Relaxed structures from a DFT study of a Ga vacancy near the interface of pseudomorphic Al0.25Ga0.75N on GaN(0001)

They can include metastable forms and reference structures, such as a clean host or a free molecule. Learned potentials proposed many of the starting structures, and made any amorphous part.

A periodic cell (Al20Ga139N160, charge +3), relaxed in r2SCAN:
319
Lattice="12.7344 0 0 0 11.0283 0 0 0 25.7721" pbc="T T T"
N 0.004 1.836 0.715
N 3.187 1.834 0.67
N 6.37 1.837 0.712
N 9.554 1.835 0.669
N 1.594 4.591 0.715
N 4.781 4.591 0.712
N 7.961 4.591 0.712
N 11.147 4.591 0.714
N 0.003 7.349 0.669
N 6.371 7.348 0.666
N 3.188 7.35 0.713
N 9.554 7.351 0.712
N 1.597 10.105 0.714
N 4.778 10.104 0.712
N 7.964 10.104 0.711
N 11.144 10.105 0.713
Ga 1.602 0.918 1.336
Ga 4.775 0.918 1.335
Ga 7.969 0.919 1.334
Ga 11.142 0.919 1.336
Ga 0.005 3.672 1.347
Ga 3.188 3.666 1.335
Ga 6.373 3.672 1.346
Ga 9.555 3.667 1.335
Ga 1.591 6.432 1.335
Ga 4.786 6.433 1.335
Ga 7.959 6.433 1.335
Ga 11.152 6.434 1.336
Ga 0.005 9.181 1.335
Ga 3.189 9.186 1.346
Ga 6.372 9.18 1.334
Ga 9.556 9.187 1.346
N 1.593 0.919 3.293
N 4.774 0.918 3.292
N 7.961 0.919 3.291
N 11.14 0.919 3.293
N -0.001 3.675 3.3
N 3.184 3.673 3.292
N 6.367 3.675 3.299
N 9.551 3.673 3.292
N 1.59 6.433 3.293
N 4.777 6.433 3.292
N 7.957 6.433 3.292
N 11.144 6.433 3.292
N 0 9.187 3.293
N 3.184 9.189 3.299
N 6.367 9.187 3.291
N 9.55 9.189 3.299
Ga 3.182 1.836 3.933
Ga 6.365 1.835 3.929
Ga 9.549 1.836 3.933
Ga 12.732 1.835 3.931
Ga 1.591 4.594 3.93
Ga 4.773 4.594 3.93
Ga 7.958 4.594 3.93
Ga 11.14 4.594 3.931
Ga 3.182 7.35 3.93
Ga 9.549 7.35 3.93
Ga 6.365 7.351 3.933
Ga 12.733 7.351 3.934
Ga 1.589 10.108 3.93
Ga 4.775 10.108 3.93
Ga 7.956 10.108 3.93
Ga 11.142 10.108 3.93
N -0.001 1.839 5.885
N 3.183 1.839 5.886
N 6.366 1.839 5.884
N 9.55 1.839 5.886
N 1.591 4.596 5.884
N 4.774 4.596 5.884
N 7.958 4.596 5.884
N 11.141 4.596 5.885
N -0.001 7.354 5.886
N 3.183 7.353 5.884
N 6.366 7.354 5.885
N 9.55 7.353 5.884
N 1.591 10.11 5.885
N 4.775 10.111 5.884
N 7.958 10.111 5.884
N 11.142 10.111 5.885
Ga 1.593 0.919 6.525
Ga 4.777 0.919 6.524
Ga 7.96 0.92 6.524
Ga 11.144 0.919 6.525
Ga 0.001 3.677 6.524
Ga 3.185 3.677 6.524
Ga 6.369 3.677 6.523
Ga 9.552 3.677 6.524
Ga 1.593 6.434 6.524
Ga 4.777 6.434 6.524
Ga 7.961 6.434 6.523
Ga 11.143 6.434 6.524
Ga 0.001 9.191 6.525
Ga 3.185 9.191 6.524
Ga 6.369 9.191 6.524
Ga 9.552 9.191 6.524
N 1.587 0.922 8.477
N 4.771 0.923 8.476
N 7.954 0.924 8.476
N 11.138 0.923 8.477
N 3.178 3.679 8.475
N 6.363 3.68 8.477
N 9.546 3.68 8.476
N 12.73 3.679 8.478
N 1.587 6.437 8.476
N 4.77 6.437 8.476
N 7.954 6.437 8.474
N 11.138 6.437 8.476
N 3.179 9.194 8.478
N 6.362 9.195 8.476
N 9.546 9.194 8.477
N 12.73 9.194 8.477
Ga 3.177 1.841 9.117
Ga 6.361 1.841 9.117
Ga 9.544 1.842 9.116
Ga 12.728 1.84 9.119
Ga 1.587 4.599 9.118
Ga 4.768 4.598 9.114
Ga 7.954 4.601 9.115
Ga 11.136 4.599 9.115
Ga 3.177 7.355 9.117
Ga 6.362 7.356 9.113
Ga 9.544 7.355 9.115
Ga 12.728 7.356 9.115
Ga 1.585 10.113 9.12
Ga 4.77 10.114 9.117
Ga 7.952 10.114 9.115
Ga 11.137 10.113 9.118
N 3.178 1.843 11.066
N 6.362 1.841 11.07
N 9.545 1.844 11.066
N 12.729 1.84 11.071
N 1.589 4.601 11.07
N 4.766 4.6 11.064
N 7.956 4.604 11.069
N 11.136 4.601 11.066
N 3.176 7.356 11.069
N 6.362 7.358 11.063
N 9.545 7.355 11.069
N 12.729 7.358 11.065
N 1.585 10.115 11.072
N 4.771 10.117 11.069
N 7.953 10.119 11.067
N 11.14 10.117 11.071
Ga 1.59 0.924 11.714
Ga 4.77 0.926 11.714
Ga 7.956 0.927 11.714
Ga 11.136 0.926 11.714
Ga 3.179 3.678 11.713
Ga 6.362 3.683 11.697
Ga 9.548 3.681 11.709
Ga 12.731 3.68 11.701
Ga 1.585 6.438 11.712
Ga 4.771 6.435 11.703
Ga 7.953 6.44 11.71
Ga 11.14 6.437 11.708
Ga 3.181 9.195 11.703
Ga 6.365 9.197 11.705
Ga 9.546 9.196 11.698
Ga 12.73 9.194 11.714
N 6.358 3.685 13.64
N 12.729 3.679 13.646
N 3.181 9.194 13.649
N 9.543 9.198 13.641
N 1.616 0.939 13.67
N 4.74 0.943 13.671
N 7.984 0.947 13.672
N 11.105 0.943 13.671
N 3.175 3.643 13.67
N 9.549 3.651 13.663
N 4.793 6.449 13.656
N 1.553 6.455 13.67
N 7.923 6.457 13.677
N 11.168 6.45 13.661
N 6.365 9.167 13.658
N 12.727 9.16 13.672
Al 3.176 1.84 14.276
Ga 6.362 1.848 14.29
Al 9.543 1.85 14.276
Ga 12.729 1.841 14.289
Ga 1.585 4.598 14.288
Ga 4.766 4.598 14.286
Ga 7.953 4.609 14.3
Ga 11.139 4.599 14.287
Ga 3.179 7.354 14.284
Al 6.353 7.36 14.265
Ga 9.541 7.354 14.3
Al 12.724 7.357 14.271
Ga 1.587 10.112 14.289
Ga 4.774 10.113 14.287
Ga 7.954 10.117 14.287
Ga 11.135 10.114 14.29
N 6.184 7.456 16.12
N 3.176 1.837 16.17
N 9.557 1.838 16.173
N 0.004 1.878 16.244
N 6.356 1.863 16.245
N 7.925 4.378 16.19
N 1.557 4.576 16.244
N 4.792 4.575 16.244
N 11.181 4.576 16.245
N 0.011 7.357 16.171
N 3.162 7.386 16.24
N 9.74 7.495 16.187
N 1.623 10.093 16.244
N 4.742 10.101 16.242
N 7.992 10.105 16.245
N 11.126 10.118 16.245
Al 3.185 9.189 16.849
Ga 1.596 0.922 16.855
Ga 4.758 0.929 16.861
Ga 7.963 0.936 16.854
Ga 11.149 0.938 16.863
Al 0.003 3.674 16.851
Ga 3.175 3.666 16.855
Al 6.34 3.676 16.864
Ga 9.562 3.686 16.866
Ga 1.585 6.42 16.864
Ga 4.782 6.419 16.866
Ga 11.144 6.418 16.867
Ga 0.002 9.188 16.855
Ga 6.387 9.194 16.866
Al 9.551 9.22 16.862
N 0 3.675 18.742
N 6.357 3.672 18.75
N 3.183 9.189 18.738
N 9.553 9.2 18.748
N 1.623 0.937 18.809
N 4.737 0.94 18.81
N 7.991 0.942 18.809
N 11.114 0.941 18.812
N 3.18 3.637 18.809
N 9.558 3.634 18.815
N 1.557 6.447 18.811
N 4.793 6.448 18.812
N 11.184 6.447 18.815
N 0 9.151 18.808
N 6.364 9.166 18.812
N 7.93 6.448 19.008
Ga 0.003 1.845 19.419
Al 3.179 1.838 19.416
Ga 6.364 1.839 19.418
Al 9.553 1.834 19.416
Ga 1.585 4.589 19.42
Ga 4.772 4.59 19.421
Ga 7.953 4.578 19.392
Ga 11.152 4.589 19.422
Al 0.004 7.354 19.416
Ga 3.175 7.36 19.417
Al 6.342 7.365 19.389
Ga 9.562 7.364 19.39
Ga 1.597 10.107 19.414
Ga 4.763 10.111 19.416
Ga 7.964 10.112 19.418
Ga 11.144 10.11 19.418
N 3.184 1.835 21.304
N 9.554 1.834 21.305
N 0.004 7.351 21.304
N 6.365 7.352 21.304
N 0.004 1.874 21.375
N 6.367 1.87 21.373
N 1.561 4.574 21.375
N 4.806 4.572 21.375
N 7.93 4.566 21.379
N 11.179 4.573 21.377
N 3.184 7.388 21.373
N 9.56 7.39 21.377
N 1.627 10.088 21.371
N 4.743 10.088 21.372
N 7.994 10.091 21.374
N 11.116 10.091 21.373
Ga 1.6 0.918 21.975
Ga 4.768 0.92 21.975
Ga 7.967 0.923 21.976
Ga 11.142 0.921 21.976
Al 0.005 3.671 21.978
Ga 3.181 3.663 21.977
Al 6.362 3.667 21.971
Ga 9.558 3.662 21.974
Ga 1.587 6.433 21.976
Ga 4.775 6.429 21.971
Ga 7.957 6.433 21.96
Ga 11.158 6.433 21.974
Ga 0.004 9.181 21.975
Al 3.184 9.188 21.975
Ga 6.369 9.19 21.97
Al 9.556 9.197 21.971
N 1.628 0.935 23.933
N 4.743 0.935 23.933
N 7.995 0.935 23.933
N 11.111 0.935 23.933
N 3.185 3.633 23.934
N 9.552 3.633 23.933
N 0.002 3.672 23.872
N 6.37 3.673 23.868
N 1.56 6.449 23.933
N 4.812 6.45 23.93
N 7.928 6.449 23.925
N 11.178 6.45 23.933
N 0.003 9.147 23.932
N 6.369 9.146 23.929
N 3.185 9.187 23.869
N 9.553 9.186 23.867
Ga 0.003 1.837 24.531
Al 3.185 1.834 24.54
Ga 6.369 1.836 24.529
Al 9.553 1.832 24.539
Ga 1.591 4.59 24.531
Ga 4.78 4.588 24.528
Ga 7.957 4.59 24.528
Ga 11.149 4.589 24.53
Al 0.004 7.35 24.539
Al 6.37 7.348 24.535
Ga 3.184 7.354 24.529
Ga 9.552 7.352 24.528
Ga 1.597 10.104 24.53
Ga 4.772 10.104 24.528
Ga 7.965 10.103 24.527
Ga 11.143 10.104 24.529

A periodic cell (Al20Ga139N160, charge +3), relaxed in r2SCAN:
319
Lattice="12.7344 0 0 0 11.0283 0 0 0 25.7721" pbc="T T T"
N 3.178 1.84 0.672
N 6.362 1.843 0.717
N 9.547 1.841 0.671
N 12.73 1.842 0.715
N 1.586 4.596 0.715
N 4.773 4.596 0.714
N 7.953 4.596 0.714
N 11.14 4.597 0.715
N 3.18 7.355 0.714
N 6.364 7.353 0.67
N 9.546 7.356 0.713
N 12.73 7.354 0.67
N 1.588 10.11 0.716
N 4.769 10.11 0.717
N 7.956 10.11 0.715
N 11.136 10.11 0.715
Ga 1.593 0.923 1.339
Ga 4.766 0.924 1.339
Ga 7.961 0.925 1.337
Ga 11.134 0.924 1.338
Ga 3.179 3.671 1.337
Ga 6.365 3.679 1.349
Ga 9.547 3.673 1.338
Ga 12.731 3.677 1.349
Ga 1.583 6.437 1.337
Ga 4.778 6.438 1.337
Ga 7.952 6.438 1.337
Ga 11.145 6.439 1.337
Ga 3.179 9.191 1.349
Ga 6.364 9.185 1.337
Ga 9.548 9.192 1.349
Ga 12.731 9.186 1.338
N 1.591 0.922 3.294
N 4.771 0.922 3.294
N 7.958 0.923 3.293
N 11.138 0.922 3.294
N 3.182 3.675 3.293
N 6.365 3.679 3.301
N 9.549 3.676 3.293
N 12.732 3.678 3.3
N 1.589 6.435 3.292
N 4.776 6.435 3.292
N 7.956 6.436 3.292
N 11.142 6.435 3.293
N 3.181 9.191 3.3
N 6.365 9.19 3.292
N 9.548 9.192 3.3
N 12.732 9.19 3.293
Ga 3.179 1.839 3.935
Ga 6.363 1.839 3.931
Ga 9.547 1.841 3.934
Ga 12.73 1.839 3.931
Ga 1.589 4.597 3.93
Ga 4.771 4.597 3.931
Ga 7.957 4.598 3.931
Ga 11.138 4.597 3.931
Ga 3.18 7.352 3.93
Ga 6.364 7.354 3.932
Ga 9.547 7.353 3.93
Ga 12.731 7.354 3.933
Ga 1.587 10.112 3.93
Ga 4.772 10.112 3.93
Ga 7.954 10.112 3.93
Ga 11.14 10.112 3.931
N 0.004 1.838 5.884
N 3.187 1.838 5.887
N 6.369 1.84 5.884
N 9.554 1.84 5.885
N 1.596 4.594 5.883
N 4.779 4.596 5.885
N 7.963 4.595 5.884
N 11.146 4.594 5.884
N 0.006 7.352 5.884
N 3.189 7.352 5.883
N 6.371 7.352 5.883
N 9.555 7.352 5.883
N 1.596 10.111 5.883
N 4.779 10.111 5.883
N 7.961 10.112 5.884
N 11.146 10.111 5.884
Ga 1.596 0.919 6.525
Ga 4.781 0.919 6.524
Ga 7.964 0.922 6.521
Ga 11.148 0.921 6.523
Ga 0.006 3.675 6.524
Ga 3.19 3.676 6.523
Ga 6.373 3.677 6.525
Ga 9.556 3.677 6.526
Ga 1.601 6.431 6.52
Ga 4.782 6.433 6.523
Ga 7.965 6.433 6.52
Ga 11.149 6.432 6.519
Ga 0.007 9.19 6.519
Ga 3.19 9.19 6.521
Ga 6.371 9.189 6.52
Ga 9.556 9.191 6.52
N 1.595 0.92 8.477
N 4.781 0.919 8.476
N 7.964 0.927 8.473
N 11.147 0.922 8.475
N 0.007 3.672 8.478
N 3.192 3.674 8.474
N 6.375 3.679 8.479
N 9.555 3.676 8.479
N 1.605 6.429 8.47
N 4.786 6.434 8.475
N 7.966 6.432 8.47
N 11.152 6.43 8.468
N 0.009 9.189 8.469
N 3.19 9.19 8.474
N 6.368 9.188 8.47
N 9.555 9.192 8.474
Ga 0.002 1.835 9.121
Ga 3.188 1.837 9.114
Ga 6.37 1.841 9.116
Ga 9.555 1.838 9.118
Ga 1.599 4.592 9.113
Ga 4.779 4.597 9.114
Ga 7.965 4.6 9.12
Ga 11.147 4.594 9.112
Ga 0.01 7.348 9.1
Ga 9.557 7.347 9.102
Ga 3.193 7.351 9.111
Ga 6.377 7.351 9.114
Ga 1.598 10.11 9.11
Ga 4.78 10.11 9.114
Ga 7.954 10.116 9.098
Ga 11.152 10.112 9.103
N 0.023 7.343 11.046
N 7.946 10.124 11.044
N 0.002 1.829 11.08
N 3.19 1.835 11.064
N 6.372 1.841 11.07
N 9.562 1.834 11.076
N 1.605 4.587 11.065
N 4.782 4.597 11.065
N 7.974 4.603 11.077
N 11.152 4.591 11.064
N 3.204 7.349 11.064
N 9.568 7.345 11.053
N 6.389 7.351 11.069
N 1.603 10.109 11.062
N 4.783 10.111 11.069
N 11.16 10.107 11.055
Ga 9.542 9.2 11.632
Ga 1.603 0.915 11.707
Ga 4.782 0.921 11.71
Ga 7.962 0.924 11.709
Ga 11.148 0.905 11.715
Ga 0.011 3.674 11.698
Ga 3.198 3.67 11.708
Ga 6.377 3.683 11.698
Ga 9.563 3.676 11.71
Ga 1.615 6.425 11.696
Ga 4.796 6.432 11.707
Ga 7.984 6.441 11.721
Ga 11.169 6.431 11.687
Ga 0.019 9.175 11.683
Ga 3.194 9.186 11.698
Ga 6.374 9.19 11.703
N 9.509 9.22 13.549
N 6.379 3.691 13.64
N 1.604 6.431 13.648
N 11.21 6.451 13.642
N 0.02 9.127 13.637
N 3.188 9.186 13.647
N 1.622 0.93 13.67
N 4.749 0.939 13.668
N 7.986 0.95 13.673
N 11.113 0.892 13.71
N 3.198 3.631 13.666
N 9.569 3.638 13.668
N 0.006 3.668 13.65
N 4.837 6.448 13.663
N 7.987 6.477 13.708
N 6.367 9.162 13.663
Ga 9.616 7.419 14.221
Ga 11.123 10.024 14.199
Ga 0.001 1.827 14.265
Al 3.185 1.832 14.271
Al 9.549 1.836 14.266
Ga 6.363 1.857 14.287
Ga 1.612 4.584 14.276
Ga 4.785 4.596 14.286
Ga 7.972 4.614 14.307
Ga 11.15 4.606 14.27
Al 0.053 7.325 14.255
Ga 3.216 7.344 14.283
Al 6.397 7.355 14.285
Ga 1.589 10.099 14.271
Ga 4.775 10.11 14.283
Ga 7.947 10.122 14.269
N 0.149 7.271 16.147
N 6.237 7.452 16.141
N 10.141 7.91 16.07
N 10.978 9.4 16.081
N 3.161 1.825 16.167
N 9.533 1.839 16.172
N 6.33 1.879 16.245
N 12.73 1.885 16.237
N 7.912 4.415 16.193
N 1.587 4.55 16.235
N 4.795 4.577 16.245
N 11.169 4.624 16.24
N 3.212 7.384 16.24
N 1.577 10.084 16.236
N 4.701 10.113 16.239
N 7.912 10.143 16.242
Al 0.017 3.723 16.841
Ga 11.266 6.481 16.844
Ga 0.039 9.06 16.842
Al 3.164 9.183 16.842
Ga 1.593 0.908 16.859
Ga 4.744 0.928 16.859
Ga 7.912 0.964 16.867
Ga 3.192 3.65 16.854
Al 6.345 3.689 16.857
Ga 9.53 3.757 16.866
Ga 1.672 6.387 16.864
Ga 4.817 6.424 16.865
Ga 6.312 9.201 16.871
Ga 11.119 1.236 16.956
Al 9.342 9.271 16.985
N 6.347 3.679 18.748
N 12.722 3.679 18.73
N 3.159 9.191 18.734
N 1.608 0.938 18.808
N 4.722 0.943 18.812
N 11.094 0.939 18.814
N 7.969 0.953 18.818
N 3.174 3.636 18.81
N 9.549 3.641 18.811
N 1.559 6.444 18.813
N 4.79 6.453 18.816
N 11.172 6.468 18.79
N 12.714 9.146 18.79
N 6.336 9.176 18.821
N 9.495 9.219 18.806
N 7.914 6.462 18.991
Al 3.17 1.841 19.42
Ga 0.015 1.859 19.438
Ga 6.337 1.856 19.426
Al 9.513 1.851 19.438
Ga 1.584 4.59 19.424
Ga 4.766 4.597 19.422
Ga 7.935 4.596 19.392
Ga 11.14 4.604 19.414
Al 0.003 7.348 19.419
Ga 3.174 7.362 19.422
Al 6.336 7.37 19.4
Ga 9.545 7.356 19.407
Ga 1.58 10.105 19.415
Ga 4.734 10.117 19.424
Ga 11.129 10.092 19.419
Ga 7.905 10.136 19.469
N 3.167 1.84 21.306
N 9.539 1.841 21.311
N 6.35 7.362 21.313
N 12.727 7.355 21.301
N 6.35 1.879 21.379
N 12.721 1.88 21.375
N 1.547 4.576 21.375
N 4.792 4.58 21.377
N 7.916 4.574 21.376
N 11.167 4.583 21.367
N 3.171 7.394 21.376
N 9.549 7.396 21.379
N 1.608 10.092 21.368
N 4.722 10.096 21.378
N 7.968 10.104 21.402
N 11.1 10.098 21.364
Ga 1.588 0.922 21.982
Ga 4.751 0.927 21.983
Ga 7.947 0.937 21.995
Ga 11.125 0.926 21.984
Ga 3.17 3.669 21.981
Al 6.349 3.678 21.977
Ga 9.544 3.676 21.977
Al 12.724 3.682 21.982
Ga 1.576 6.438 21.979
Ga 4.764 6.437 21.978
Ga 7.941 6.441 21.966
Ga 11.146 6.44 21.98
Al 3.166 9.193 21.981
Ga 6.343 9.193 21.989
Al 9.538 9.202 21.977
Ga 12.723 9.185 21.98
N 1.615 0.941 23.934
N 4.73 0.942 23.937
N 7.983 0.945 23.943
N 11.098 0.941 23.934
N 3.174 3.639 23.935
N 9.542 3.641 23.932
N 6.359 3.681 23.871
N 12.724 3.679 23.871
N 1.548 6.455 23.933
N 4.8 6.456 23.934
N 7.916 6.457 23.927
N 11.168 6.456 23.933
N 3.171 9.194 23.872
N 6.354 9.153 23.941
N 9.542 9.194 23.869
N 12.723 9.153 23.932
Al 3.173 1.841 24.544
Ga 6.355 1.846 24.537
Al 9.543 1.842 24.545
Ga 12.725 1.845 24.535
Ga 1.579 4.596 24.534
Ga 4.769 4.595 24.532
Ga 7.947 4.598 24.532
Ga 11.138 4.596 24.534
Ga 3.172 7.36 24.533
Al 6.359 7.354 24.541
Ga 9.541 7.36 24.532
Al 12.727 7.356 24.543
Ga 1.584 10.11 24.535
Ga 4.757 10.111 24.537
Ga 7.953 10.11 24.534
Ga 11.131 10.11 24.535

A periodic cell (Al20Ga139N160, charge +4, net moment 1 μB), relaxed in r2SCAN:
319
Lattice="12.7344 0 0 0 11.0283 0 0 0 25.7721" pbc="T T T"
N 0.011 1.84 0.722
N 3.197 1.84 0.677
N 6.379 1.843 0.724
N 9.56 1.84 0.679
N 1.603 4.595 0.723
N 4.79 4.599 0.717
N 7.968 4.599 0.717
N 11.154 4.596 0.722
N 0.012 7.352 0.675
N 3.2 7.354 0.717
N 6.382 7.352 0.667
N 9.559 7.354 0.716
N 1.607 10.109 0.723
N 4.789 10.107 0.717
N 7.97 10.107 0.715
N 11.15 10.108 0.721
Ga 1.608 0.923 1.354
Ga 4.78 0.921 1.353
Ga 7.975 0.921 1.354
Ga 11.148 0.923 1.354
Ga 0.011 3.676 1.365
Ga 3.196 3.672 1.354
Ga 6.378 3.68 1.366
Ga 9.56 3.672 1.355
Ga 1.599 6.438 1.353
Ga 4.794 6.439 1.355
Ga 7.964 6.438 1.357
Ga 11.158 6.438 1.354
Ga 0.011 9.185 1.352
Ga 3.197 9.19 1.365
Ga 6.379 9.183 1.354
Ga 9.56 9.19 1.365
N 1.598 0.92 3.302
N 4.779 0.917 3.303
N 7.965 0.916 3.304
N 11.145 0.919 3.302
N 0.004 3.676 3.309
N 3.191 3.675 3.304
N 6.372 3.678 3.313
N 9.553 3.675 3.304
N 1.596 6.435 3.303
N 4.784 6.435 3.306
N 7.96 6.435 3.307
N 11.147 6.435 3.303
N 0.004 9.188 3.301
N 3.19 9.188 3.312
N 6.372 9.185 3.305
N 9.553 9.188 3.312
Ga 0.004 1.837 3.936
Ga 3.187 1.837 3.937
Ga 6.371 1.836 3.933
Ga 9.555 1.837 3.939
Ga 1.596 4.595 3.935
Ga 4.778 4.597 3.941
Ga 7.964 4.597 3.942
Ga 11.146 4.595 3.935
Ga 3.189 7.35 3.941
Ga 0.004 7.353 3.938
Ga 6.372 7.352 3.948
Ga 9.554 7.35 3.942
Ga 1.594 10.109 3.935
Ga 4.782 10.107 3.94
Ga 7.961 10.107 3.941
Ga 11.148 10.109 3.935
N 3.181 1.835 5.893
N 6.366 1.836 5.891
N 9.55 1.836 5.895
N 12.732 1.836 5.893
N 1.588 4.593 5.892
N 4.772 4.598 5.903
N 7.958 4.598 5.904
N 11.141 4.594 5.892
N 3.184 7.347 5.903
N 9.545 7.348 5.904
N 6.365 7.35 5.912
N 12.731 7.351 5.894
N 1.588 10.107 5.892
N 4.778 10.104 5.903
N 7.954 10.105 5.904
N 11.141 10.107 5.893
Ga 1.587 0.917 6.515
Ga 4.772 0.919 6.512
Ga 7.957 0.919 6.514
Ga 11.142 0.915 6.518
Ga 3.175 3.673 6.513
Ga 6.364 3.672 6.513
Ga 9.553 3.673 6.515
Ga 12.731 3.673 6.518
Ga 1.584 6.429 6.516
Ga 4.773 6.433 6.531
Ga 7.955 6.433 6.532
Ga 11.142 6.429 6.516
Ga 3.177 9.19 6.514
Ga 6.365 9.186 6.533
Ga 9.552 9.19 6.517
Ga 12.731 9.188 6.519
N 1.58 0.915 8.479
N 4.765 0.919 8.476
N 7.953 0.918 8.48
N 11.137 0.912 8.483
N 3.167 3.672 8.476
N 6.358 3.667 8.48
N 9.549 3.672 8.481
N 12.723 3.674 8.486
N 1.575 6.428 8.481
N 4.771 6.435 8.521
N 7.944 6.434 8.523
N 11.134 6.428 8.48
N 3.169 9.19 8.481
N 6.36 9.181 8.524
N 9.547 9.188 8.485
N 12.723 9.184 8.486
Ga 3.168 1.834 9.091
Ga 6.359 1.827 9.093
Ga 9.549 1.833 9.093
Ga 12.725 1.835 9.1
Ga 1.579 4.592 9.1
Ga 4.76 4.574 9.082
Ga 7.955 4.573 9.085
Ga 11.136 4.596 9.104
Ga 6.356 7.349 9.126
Ga 12.72 7.349 9.103
Ga 3.153 7.355 9.087
Ga 9.557 7.355 9.092
Ga 1.575 10.11 9.099
Ga 4.752 10.116 9.086
Ga 7.967 10.115 9.093
Ga 11.139 10.108 9.107
N 3.161 1.83 11.06
N 6.355 1.823 11.066
N 9.549 1.831 11.062
N 12.72 1.834 11.071
N 1.575 4.595 11.072
N 4.749 4.562 11.054
N 7.954 4.561 11.059
N 11.129 4.604 11.081
N 12.707 7.349 11.078
N 3.135 7.354 11.06
N 9.555 7.355 11.069
N 1.569 10.106 11.069
N 4.743 10.122 11.059
N 7.97 10.122 11.071
N 11.129 10.102 11.083
N 6.349 7.346 11.269
Ga 4.665 6.376 11.622
Ga 8.026 6.374 11.625
Ga 6.354 9.287 11.629
Ga 1.572 0.913 11.688
Ga 4.749 0.932 11.683
Ga 7.96 0.935 11.687
Ga 11.135 0.913 11.691
Ga 3.148 3.655 11.684
Ga 6.349 3.658 11.662
Ga 9.558 3.655 11.683
Ga 12.718 3.67 11.682
Ga 1.549 6.426 11.694
Ga 11.131 6.433 11.715
Ga 3.155 9.193 11.674
Ga 9.548 9.184 11.697
Ga 12.721 9.185 11.697
Al 6.336 7.345 13.527
N 6.341 3.666 13.624
N 12.712 3.676 13.646
N 4.747 6.428 13.646
N 3.167 9.185 13.639
N 1.605 0.93 13.661
N 4.727 0.931 13.661
N 7.979 0.939 13.667
N 11.1 0.925 13.667
N 3.16 3.634 13.661
N 9.543 3.634 13.657
N 1.521 6.45 13.674
N 7.918 6.415 13.654
N 11.109 6.464 13.724
N 12.718 9.148 13.672
N 6.356 9.181 13.655
N 9.527 9.164 13.686
Al 3.16 1.83 14.24
Al 9.55 1.834 14.246
Ga 4.753 4.575 14.231
Ga 7.94 4.571 14.222
Ga 3.144 7.353 14.238
Ga 4.75 10.107 14.238
Ga 7.951 10.121 14.249
Ga 6.349 1.829 14.251
Ga 12.723 1.834 14.262
Ga 1.569 4.591 14.26
Ga 11.126 4.591 14.27
Ga 9.468 7.336 14.299
Al 12.696 7.356 14.267
Ga 1.571 10.109 14.266
Ga 11.138 10.105 14.265
N 3.165 1.826 16.146
N 7.93 4.322 16.149
N 9.572 1.833 16.155
N 0.002 1.874 16.23
N 6.348 1.858 16.229
N 1.552 4.582 16.233
N 4.792 4.559 16.212
N 11.171 4.587 16.246
N 3.16 7.391 16.215
N 12.678 7.357 16.174
N 1.622 10.081 16.234
N 4.737 10.079 16.215
N 8.003 10.124 16.228
N 11.114 10.082 16.233
N 9.376 7.347 16.441
Ga 1.583 0.909 16.843
Ga 11.164 0.923 16.841
Ga 4.732 0.952 16.836
Ga 7.983 0.993 16.84
Ga 3.13 3.626 16.84
Al 6.322 3.645 16.838
Al 0.003 3.667 16.84
Ga 9.6 3.653 16.841
Ga 1.518 6.428 16.843
Al 3.17 9.191 16.844
Ga 4.469 6.254 16.923
Ga 11.165 6.396 16.912
Ga 0.005 9.189 16.857
Al 9.564 9.296 16.888
Ga 6.378 9.533 16.935
N 8.153 7.056 17.064
N 8.097 6.875 18.327
N 0.02 3.685 18.729
N 6.37 3.682 18.719
N 3.201 9.196 18.724
N 9.598 9.262 18.748
N 1.642 0.945 18.793
N 4.743 0.944 18.785
N 8.009 0.96 18.794
N 11.148 0.951 18.791
N 3.204 3.647 18.788
N 9.595 3.633 18.792
N 11.242 6.446 18.831
N 1.595 6.457 18.79
N 4.841 6.454 18.754
N 0.026 9.157 18.805
N 6.377 9.208 18.785
Al 6.349 7.415 19.321
Al 3.185 1.847 19.422
Ga 6.358 1.802 19.431
Al 9.602 1.807 19.424
Ga 0.032 1.858 19.427
Ga 1.602 4.597 19.427
Ga 4.787 4.575 19.447
Al 0.059 7.368 19.438
Ga 3.18 7.39 19.438
Ga 9.72 7.45 19.424
Ga 1.612 10.122 19.427
Ga 4.738 10.132 19.447
Ga 11.204 10.145 19.444
Ga 7.979 4.269 19.502
Ga 11.197 4.589 19.455
Ga 8.013 10.146 19.457
N 6.421 7.344 21.187
N 3.206 1.844 21.295
N 9.571 1.844 21.295
N 0.032 7.359 21.306
N 9.574 7.396 21.331
N 0.022 1.882 21.368
N 6.385 1.883 21.361
N 1.582 4.582 21.365
N 4.828 4.583 21.363
N 7.947 4.578 21.351
N 11.2 4.579 21.38
N 3.219 7.394 21.36
N 1.65 10.095 21.366
N 4.766 10.092 21.368
N 8.014 10.101 21.371
N 11.138 10.098 21.374
Ga 1.619 0.927 21.997
Ga 4.78 0.929 22.004
Ga 7.987 0.935 22.006
Ga 11.165 0.929 22.005
Al 0.03 3.676 22
Ga 3.194 3.669 22
Al 6.366 3.673 22.007
Ga 9.601 3.66 22.017
Ga 1.612 6.437 22.003
Ga 4.819 6.446 21.973
Ga 11.186 6.441 21.999
Ga 7.981 6.454 21.968
Ga 0.03 9.189 22.004
Al 3.201 9.196 21.998
Ga 6.392 9.181 21.975
Al 9.579 9.204 21.993
N 1.645 0.942 23.934
N 4.76 0.94 23.935
N 8.009 0.942 23.936
N 11.123 0.944 23.938
N 3.204 3.64 23.933
N 9.565 3.639 23.938
N 0.019 3.68 23.875
N 6.386 3.679 23.87
N 1.58 6.456 23.935
N 4.838 6.46 23.909
N 7.942 6.455 23.899
N 11.194 6.458 23.93
N 6.386 9.143 23.909
N 0.019 9.155 23.938
N 3.202 9.192 23.87
N 9.568 9.189 23.864
Ga 7.979 10.104 24.549
Ga 0.018 1.846 24.558
Al 3.2 1.84 24.563
Ga 6.383 1.844 24.561
Al 9.567 1.838 24.568
Ga 1.606 4.595 24.559
Ga 4.796 4.6 24.552
Ga 7.97 4.598 24.554
Ga 11.169 4.597 24.559
Al 0.02 7.357 24.561
Ga 3.206 7.36 24.551
Al 6.388 7.353 24.553
Ga 9.568 7.36 24.551
Ga 1.615 10.111 24.558
Ga 4.79 10.104 24.55
Ga 11.156 10.109 24.556
